Simulation summary

compound, case, functional, remark, result
free-standing (101) slab of tetragonal (P42/nmc) HfO₂ with 6 cation layers, "indexed on a 3.6 × 3.6 × 5.2 Å cell, bare, doped with 2 Gd for Hf and 1 O vacancy per 45 Å² cell, dopants in the middle layers", LDA on r2SCAN+rVV10 geometries, not checked against measurements; the doped film is only metastable, dissolution energy of bixbyite Gd₂O₃ with displaced host cations forming monoclinic HfO₂ -0.269 eV per Gd; absolute value of the change in the vacuum potential jump on dopant incorporation 0.38 eV
a free-standing (101) film of 6 cation layers cut from tetragonal (P42/nmc) ZrO2, "indexed on a 3.6 × 3.6 × 5.2 Å cell, bare, doped with 2 Gd for Zr and 1 O vacancy per 45 Å² cell, dopants in the second cation layer", LDA on r2SCAN+rVV10 geometries, not checked against measurements, dissolution energy of bixbyite Gd₂O₃ with displaced host cations forming monoclinic ZrO₂ -0.653 eV per Gd; change in the vacuum level difference across the slab relative to the undoped slab (surface closer to the dopants minus surface farther away) -0.99 eV